DFT results

germanium-I, F interstitial defect next to a substitutional Sn atom, measured lattice, +1 charge state, C1 (approximately Cs) symmetry | RPBE | F–Ge bond length at the defect (64-site supercell, single k-point): 1.931 Å